crystal	symmetry	case	method	calculated band-gap energy [eV]	experimental value
cuprite Cu₂O	-	+1% uniaxial strain along [111]	WC	0.55	unstrained Cu2O (cuprite, Pn-3m): band gap = 2.0 eV
PdNi₆CuIn₄	Pmm2, #25	-	DFT (PBE)	0.00	-